DFT results

rammelsbergite (NiAs2) in Pnnm, (100) surface, 11.8 Å film by PBEsol => E$_{surf}$ 1.45 J m⁻²
Ga$_{5}$PAs$_{2}$Sb$_{2}$ in R3m, No. 160 by r2SCAN => V/N 24.6 Å³ per atom
4H-SiC(10$\bar{1}$0) slab, 10.7-Å-thick slab passivated with hydrogen by PBEsol => slab thickness between the outermost non-H nuclei 9.768 Å, shortest distance between non-H atoms 1.878 Å
In$_{6}$AsSb$_{5}$ in P3m1, No. 156 by PBEsol => theoretical HOMO-LUMO gap 0.000 eV